- tetragonal AgNbF$_6$ (space group P4$_2$/mcm): r²SCAN volume 14.6 Å³ per atom
- NaNbO2 (space group P63/mmc): HSE magnetic moment 0.00 μB per atom
- monoclinic KMn$_4$AsSe$_3$ (space group Pm): HSE formation energy -0.95 eV per atom
- tetragonal NbCo$_2$Al$_5$ (space group I4/mmm): r²SCAN magnetic moment 0.00 μB per atom